Computed values

Formula & Space group & Case & Method & Remark & Result \\
\hline
AlAu & #11 & aluminum antisite on the gold site, Au(2e) site, first neighbor Al at 2.59 Å, monoclinic β = 92° & r²SCAN + dilute-defect thermodynamics & not checked against measurements & effective energy of formation of the defect at low temperature, stoichiometric crystal 0.89 eV \\
α-tin(II) oxide & - & hydrogen–hydrogen defect pair (H_i–H_i), charge 0, atom: Sn with 4 O at 2.20 Å, 2.3 Å from the defect & PBEsol ΔSCF on r²SCAN geometries & such values missed their lab check, which had only other elements & EB(Sn 3d) − EB(Sn 3d, perfect crystal) -0.14 eV \\
clean (111) facet of Cu & - & bis(ethylcyclopentadienyl)ruthenium adsorbed on a full inhibitor layer of trichloro(propyl)silane (bound by Si(nPr)Cl3 → SiC3H7Cl2* + Cl*; 2.0 per nm²), less one molecule per cell,, 1.48 nm² slab cell, gas phase at 10 Pa & transition-state theory on optB88-vdW//r²SCAN+rVV10 & not checked against measurements; with estimated vibrations & log10 of the equilibrium site occupancy (fraction of sites) by the intact molecule at 250 °C, neglecting reactions -1.9 \\
monoclinic HfO2 & P21/c & Ta on Hf's site, charge -1, spin 1, about C1 symmetry, nucleus: Hf with 7 O at 2.06 to 2.25 Å, 3.39 Å from the atom with the most spin & HSE06 & hardly checked against measurements for such a metal; the isotropic part lacks core polarization & ¹⁷⁷Hf HFC principal value Aii (lowest in magnitude) 6.21 MHz; hafnium-177 hyperfine interaction tensor eigenvalue with the middle absolute value 6.64 MHz; ¹⁷⁷Hf A-tensor eigenvalue of largest magnitude 6.86 MHz \\
β-trisilicon tetranitride & #176 & palladium replacing silicon, spin magnetic moments of 2 and 3 μB in charge states 0 and -1, respectively & HSE06 & the spin is unsure; a lower electronic state was found; such values missed their lab check & reorganisation energy λ for q = 0, starting at the q = -1 equilibrium geometry 0.64 eV; Huang–Rhys factor S for relaxation in charge state 0 from the geometry of charge state -1 15; effective phonon energy ħΩ in charge state 0, along the 0/-1 configuration coordinate 31 meV; reorganisation energy λ for q = -1, starting at the q = 0 equilibrium geometry 0.80 eV; Huang–Rhys factor S for relaxation in charge state -1 from the geometry of charge state 0 19; effective phonon energy ħΩ in charge state -1, along the 0/-1 configuration coordinate 34 meV \\
6-cation-layer unsupported (112) slab of anatase TiO2 (space group I41/amd) & - & 1 × (O → NH) per face per cell, cell area 29 Å² & PBEsol on r²SCAN+rVV10 geometries & not checked against measurements & specific surface energy (mean of both faces, relative to the crystal and free NH3 and H2O at 0 K) 1.45 J/m2; total-energy change per substitution of NH for O on the bare film, with uptake of NH3 and release of H2O (negative when energetically favoured) 1.039 eV \\
TiSi2 (titanium disilicide) & #70 & freestanding 1.85-nm-thick (010)-oriented thin film, shortest axis a, longest axis c, 27 atomic layers thick, silicon-terminated on both faces with each cut 0.72 Å above the next titanium layer, current flow in the [100] direction at 300 K, from projections onto atom-centered spheres & r²SCAN & - & fraction of the ballistic conductance carried by layer 13 from the top (Si) 0.9 %; fraction of the ballistic conductance carried by layer 14 from the top (Ti) 8.0 %; fraction of the ballistic conductance carried by layer 15 from the top (Si) 0.9 %; fraction of the ballistic conductance carried by layer 16 from the top (Si) 0.9 %; fraction of the ballistic conductance carried by layer 17 from the top (Ti) 8.4 %; fraction of the ballistic conductance carried by layer 18 from the top (Si) 0.8 % \\
α-cristobalite SiO2(101) with 4.9 single silanols per nm² & - & band of the O-H stretch of weakly hydrogen-bonded OH bonded to Si (2 modes per cell) at the reacting site before the step O-HfCl3* + H2O → O-HfCl2(OH)* + HCl (earlier: HfCl4 binds at O-H and loses Cl as HCl), 1.6 nm² cell & r²SCAN+rVV10 & such values missed their lab check in r2SCAN+rVV10 & intensity-weighted mean harmonic frequency 3780 cm⁻¹; harmonic frequency with H replaced by D 2754 cm⁻¹ \\
gas-phase reaction Ru(hfac)2 + H2O → Ru(OH)(hfac) + Hhfac & - & hfac: hexafluoroacetylacetonato & ωB97M-V//PBE0-D3(BJ) & not checked against measurements; a ground state's spin is unsure & ΔH_298K for the reaction 163.3 kJ/mol; ΔG (298 K, 1 bar) 141 kJ/mol; ΔG (500 K, 1 bar) 124 kJ/mol; ΔG (700 K, 1 bar) 107 kJ/mol \\
polar orthorhombic HfO2 (space group 29) with cation-site Er at 18.8% and compensating O vacancies on 4.69% of the O sublattice & - & zero stress, one Hf26Er6O61 special quasirandom structure (SQS) & r²SCAN & not checked against measurements; the polar phase is strongly distorted & ε∞ (mean) 4.53 \\
2H-tungsten(IV) sulfide & - & silicon replacing sulfur & r²SCAN+rVV10 with HSE06 band edges & such peaks were too low in GaN & peak emission energy Eem for hole capture at charge -2 (if radiative) 1.08 eV \\
the gas-phase reaction [Mg(NEt2)2]2 → 2 Mg(NEt2)2 & - & - & PBE0-D3(BJ) & not checked against measurements & dissociation enthalpy at 298 K 232.0 kJ/mol; entropy of reaction at 298 K and 1 bar 234 J/(mol K) \\
gaseous Ge(O)Me & - & name: methyloxogermanium & ωB97M-V//ωB97X-D3(BJ) & spin-contaminated & energy change on structural relaxation of the cation after vertical ionization -1.02 eV \\
Bi adsorbed on free-standing monolayer 1T-HfSe2 & - & - & r²SCAN+rVV10 & not checked against measurements & binding energy of the free neutral atom to the sheet (positive if bound) 0.36 eV \\
Al3Zr (zirconium trialuminide) & #139 & vacancy on the aluminum sublattice, 4-fold site with mmm. site symmetry, D0_23 (Al3Zr-type) structure & RPBE + dilute-defect thermodynamics with r²SCAN vibrations & the same calculation in r2SCAN missed its lab check on diffusion in compounds & base-10 logarithm of the equilibrium number of defects per lattice site at 400 °C in the stoichiometric compound -11.6; log10 ceq (per lattice site) at 400 °C, Al-rich by 0.2 at.% -14.0; log10 ceq (per lattice site) at 400 °C, Zr-rich by 0.2 at.% -9.7 \\
the gas-phase dissociative electron attachment e⁻ + Rh(NH3) → Rh⁻ + NH3 & - & - & PBE0-D3(BJ)//ωB97X-D3(BJ) & not checked against measurements; an atom's spin-orbit lowering may be too small & 0 K thermochemical threshold energy -0.15 eV \\
single Al_Ir defect on a site 2.2 Å under the stepped (211) surface of Ir & - & - & rev-vdW-DF2 & - & height of Al relative to the top atomic plane of the clean surface -2.27 angstrom; off-centre displacement of the aluminum atom 0.04 angstrom; r(Al–nearest Ir) 2.58 angstrom; q_Bader(Al) 2.16 e; largest atomic displacement in the host lattice 0.08 angstrom \\
coherently strained Ti film on bare TiC(100) & - & - & r²SCAN+rVV10 & - & ε∥ relative to fcc (100) at the same atomic volume (+ tensile, − compressive) 5.5 % \\
vacancy of Se in free-standing monolayer MoSSe (Janus 2H) & - & - & r²SCAN+rVV10 with spin–orbit coupling & such values missed their lab check & donor level (+1/0) above Ev -0.48 eV; donor level (+1/0) below Ec 2.08 eV; Fermi-level position of the +1/0 charge-state transition, with the vacuum level as zero -6.30 eV; acceptor level (0/-1) above Ev 1.34 eV; acceptor level (0/-1) below Ec 0.26 eV; Fermi-level position of the 0/-1 charge-state transition, with the vacuum level as zero -4.48 eV \\
rutile germanium(IV) oxide & #136 & hydrogen–arsenic defect pair (H_i–As_Ge), charge 0, atom: As with 6 O at 1.86 to 2.31 Å, part of the defect & r²SCAN ΔSCF & such values missed their lab check & As 3d BE shift referenced to the arsenic-on-germanium defect with charge +1 -2.39 eV; As 3d initial-state CLS vs. As_Ge (q = +1) -2.81 eV; final-state relaxation contribution to the As 3d BE shift (reference: As on the Ge sublattice at charge +1) 0.42 eV \\
CH3CHNCH3 on the Ni/Si-terminated (111) surface of NiSi & - & - & rev-vdW-DF2 & this method missed its lab check & Ead (negative = bound) -2.23 eV; formation energy relative to CH4(g), NH3(g) and H2(g) 1.23 eV \\
amorphous In-Ga-Zn oxide (In:Ga:Zn = 2:1:1) & - & O atom (bonded to 3 In and 1 Zn; to 2 In and 1 Zn without the defect; 2.54 Å from the defect) at interstitial H (charge -1; as H on metal; nearest metals Zn at 1.6 Å, In at 2.0 Å, In at 2.4 Å, Zn at 2.8 Å and Ga at 3.7 Å) & LAK on r²SCAN geometries & such values missed their lab check; a learned potential made the glass; usually not the lowest form at this charge; includes a lasting rearrangement of the glass & NQCC C_Q for ¹⁷O 3.05 MHz \\
Sn2Au2Ba & #129 & relaxed using the r2SCAN functional & r²SCAN with spin–orbit coupling & - & ρ₀λ product along a (constant mean free path approximation) 13.2 ×10⁻¹⁶ Ω m²; ρλ along the c axis at constant λ 35.2 ×10⁻¹⁶ Ω m²; resistivity-mean free path product ρλ in the constant-λ approximation (from the orientationally averaged conductivity) 16.7 ×10⁻¹⁶ Ω m² \\
reaction Rh(C2H4)2(acac)(g) + 43/2 O3(g) → Rh(s) + 7 CO2(g) + 2 CO(g) + 43/2 O2(g) + 15/2 H2O(g) & - & acac: acetylacetonate & CCSD(T) with measured sublimation enthalpies & - & ΔH(298 K) of reaction -79.32 eV \\